Simulation summary

Q: What does PBE0@PBE give for HfZrSi2O8 (space group I-4m2)?
A: The computed widest gap near the Fermi level is 7.563 eV and the computed gap between filled and empty levels is 7.563 eV.

Q: What does GFN1-xTB (tight binding) give for CuAg3Cl4 (space group P-43m)?
A: The volume is 25.6 Å³/atom.

Experimentally, SnS2 (trigonal, P-3m1) has a formation enthalpy of -168 kJ/mol, or -0.58 eV/atom.
Task: estimate the r2SCAN+D3(BJ) result for SnS2 (space group I-42d) (remark: doubtful: it includes the strain energy of another functional's geometry).
Answer: formation energy -0.48 eV/atom

Task: estimate the PBEsol result for the (001) surface of Au3Cd2 (space group C2/m) (9.5 Å film).
Answer: work function 4.52 eV